Calculated properties

Compound & Symmetry & Functional & Result \\
\hline
Ba2MgAu3Bi4 & P-4m2 & r2SCAN+rVV10 & per-atom electron population of the occupied Bi(6p) states 4.0; band center ε_6p − E$_{F}$ of occupied Bi states -3.08 eV \\
intermetallic Ti$_{3}$Pt$_{7}$ & C2/m & DFT-r2SCAN & per-atom electron population of the occupied Ti(3d) states 2.8; band center ε_3d − E$_{F}$ of occupied Ti states -3.15 eV; per-atom electron population of the occupied Pt(5d) states 8.9; band center ε_5d − E$_{F}$ of occupied Pt states -4.18 eV \\
Sc5GaGe2 & I4/mcm & DFT-r2SCAN & real part of the relative permittivity at 633 nm -0.30; imaginary relative permittivity (2nk) at 633 nm 13 \\
RbHoSnI6 & P312 & r2SCAN+rVV10 & formation energy per atom -1.3 eV atom⁻¹ \\
Co$_{2}$NbO$_{24}$P$_{6}$Ti$_{3}$ & R3 & r2SCAN+U & atomic volume 12 Å³/atom \\
FeNb2S4 & P-3m1 & r2SCAN+rVV10 & iron 3d density of states at the Fermi energy per eV per iron atom 0.84; niobium 4d density of states at the Fermi energy per eV per niobium atom 0.47; sulfur 3p density of states at the Fermi energy per eV per sulfur atom 0.085 \\
intermetallic Ca$_{4}$PdAg$_{3}$ & Pmm2 & DFT-r2SCAN & width of the hyperbolic frequency range 0.00 eV; absorptive part ε$_{2}$ of the interband dielectric function averaged from 800 to 2500 nm 24 \\
Ag6PdF8 & P-31m & DFT-r2SCAN & distance to the convex hull 52 meV atom⁻¹; cohesive energy 3.06 eV atom⁻¹; crystal density 6.90 g/cc \\
Ti3Ni4P4 & Pm & DFT-r2SCAN & stiffness matrix element C$_{11}$ 273 GPa; stiffness matrix element C$_{12}$ 116 GPa; stiffness matrix element C$_{13}$ 112 GPa; stiffness matrix element C$_{22}$ 292 GPa; stiffness matrix element C$_{23}$ 125 GPa; stiffness matrix element C$_{33}$ 337 GPa \\
Al2CTe & I-42d & DFT-r2SCAN & EFG V$_{zz}$ (Te) -12.3 ×10²¹ V/m²; asymmetry parameter of the electric field gradient at Te 0.00 \\
intermetallic Ni$_{3}$InSn$_{2}$ & P6/mmm & DFT-r2SCAN & atomic volume 17 Å³/atom \\
Cu3TiTe2Se2 & Cmm2 & DFT-r2SCAN & ρλ along the worst axis 67.6 ×10⁻¹⁶ Ω m² \\
thallium vanadium chloride Tl$_{2}$VCl$_{4}$ & I4/mmm & r2SCAN+U+rVV10 shifted to the HSE06 gap & direct absorption edge (α = 1 μm⁻¹) 3.77 eV; theoretical energy difference ΔE (absorption onset minus band gap) 0.38 eV; direct absorption edge (α = 10 μm⁻¹) 5.09 eV; α at 589 nm (direct transitions only) 0.00 per μm; η$_{max}$ of an ideal 0.5 μm thick solar cell (direct transitions only) 0.5 % \\
magnesium scandium indium sulfide MgScInS$_{4}$ & Imma & DFT-r2SCAN & distance to the convex hull 9 meV atom⁻¹; cohesive energy 4.40 eV atom⁻¹; crystal density 3.39 g/cc \\
indium zirconium nitride InZr$_{4}$N$_{3}$ & P6$_{3}$/mmc & DFT-r2SCAN & interband contribution to ε$_{2}$ at 3 eV 8.3; interband contribution to ε$_{2}$ at 5 eV 7.4 \\
intermetallic TiV$_{2}$Ga$_{2}$ & P4/mbm & DFT-r2SCAN & mean net atomic charge of Ti from Bader analysis 1.06 e; mean net atomic charge of V from Bader analysis 0.62 e; mean net atomic charge of Ga from Bader analysis -1.15 e \\
InSnSb & P63mc & r2SCAN+rVV10 & per-atom electron population of the occupied In(5s) states 1.4; band center ε_5s − E$_{F}$ of occupied In states -4.92 eV; per-atom electron population of the occupied In(5p) states 1.6; per-atom electron population of the occupied Sn(5s) states 1.5; band center ε_5s − E$_{F}$ of occupied Sn states -7.12 eV; per-atom electron population of the occupied Sn(5p) states 2.3 \\
ErPS & Pnma & DFT-r2SCAN & EFG V$_{zz}$ (P) -11.3 ×10²¹ V/m²; asymmetry parameter of the electric field gradient at P 0.56 \\
magnesium bismuth selenide Mg$_{2}$BiSe & R$\bar{3}$m & DFT-r2SCAN & theoretical VBM–CBM gap 0.0 eV \\
intermetallic CaPd$_{2}$Sn & R$\bar{3}$m & DFT-r2SCAN & calcium 3d density of states at the Fermi energy per eV per calcium atom 0.24; palladium 4d density of states at the Fermi energy per eV per palladium atom 0.25; tin 5s density of states at the Fermi energy per eV per tin atom 0.042; tin 5p density of states at the Fermi energy per eV per tin atom 0.74 \\
Sc3AsN & Cmcm & DFT-r2SCAN & scandium 3d density of states at the Fermi energy per eV per scandium atom 0.91; arsenic 4s density of states at the Fermi energy per eV per arsenic atom 0.007; arsenic 4p density of states at the Fermi energy per eV per arsenic atom 0.049; nitrogen 2p density of states at the Fermi energy per eV per nitrogen atom 0.043 \\
C$_{9}$H$_{10}$O$_{3}$ & P2$_{1}$ & r2SCAN+rVV10 & effective mass of holes in the b direction 3.1 mₑ; m$_{h}$* along [101] 5.9 mₑ; hole effective mass at 8° from [10$\bar{1}$] 12 mₑ \\
intermetallic La$_{2}$Ni$_{3}$PtSn$_{4}$ & P$\bar{4}$m2 & DFT-r2SCAN & CIELAB lightness L* 73; a* (CIELAB colour) 4; colour coordinate b* 6; C* 8 \\
MgTe & R-3m & r2SCAN+rVV10 & in-plane (ab) hole effective mass 2.0 mₑ; m$_{h}$* along c 0.26 mₑ \\